Task: estimate the MACE-MPA-0 (machine-learned potential) result for trigonal RbCaSbI6 [P312].
Answer: C44 3.30 GPa, isotropic Poisson ratio (VRH) 0.312, longitudinal wave speed cL in a polycrystal 1.902 km/s, polycrystalline shear wave velocity 0.994 km/s and Debye temperature ΘD from the average sound velocity 89.18 K